DFT results

[r²SCAN on HSE06 geometries] 4H-carborundum, B(Si)-C(i) complex, 4H polytype, charge 0, spin 1/2, on the hexagonal site of Si, about Cs symmetry, nucleus: C with 4 Si at 1.87 to 1.89 Å, 4.29 Å from the atom with the most spin, mean of 2 alike (remark: in a test radical the isotropic part was over 25% off the all-electron value): isotropic ¹³C hyperfine coupling constant = 12.0 MHz, ¹³C anisotropic hyperfine parameter b (A∥ = a + 2b) = 1.24 MHz